First-principles data

r2SCAN meta-GGA gives a self-trapped electron in Cu2ZnSiSe2S2 (C2) (remark: no self-trapped carrier was found) a self-trapping energy E_ST of 0.00 eV. r2SCAN meta-GGA gives the (001) surface plane of tetragonal SrRhGa (P4/nmm, no. 129) (outermost layer Sr, subsurface Ga) a WF of 2.33 eV. r2SCAN meta-GGA predicts that the (001) surface plane of monazite LaPO4 (outermost layer a half-occupied layer of O, subsurface La) has a surface energy per unit area of 0.85 J/m². r2SCAN+rVV10 gives monoclinic C17H15IN2O (C2, no. 5) an energy above the ground-state hull of 203 meV atom⁻¹, an E_coh of 5.06 eV atom⁻¹, a density ρ of 1.76 g/cm^3 and a ΔH_f (incl. SOC) of -0.064 eV atom⁻¹. r2SCAN meta-GGA predicts that the (110) surface plane of tetragonal NiPt4 (I4/m, no. 87) (outermost layer a half-occupied layer of Ni, subsurface Pt) has a WF of 5.02 eV. r2SCAN+rVV10 predicts that tetragonal AgCd2AlTe4 (I-42m, no. 121) has a d_NN(Al–Te) of 2.63 Å, a d_NN(Ag–Te) of 2.79 Å and a d_NN(Cd–Te) of 2.82 Å. HSE06 hybrid DFT gives the (100) surface plane of tetragonal BiIn2S4 (P4/nnc, no. 126) (outermost layer 2 S, subsurface BiIn2, from the bulk band edges) an ionisation energy of 6.74 eV. r2SCAN meta-GGA predicts that the (110) surface of Ti6Ge5 (Ibam) (ending in Ge over Ge and Ge) has a shift of the outer Ge atoms toward the vacuum, relative to the slab midplane of 0.12 Å.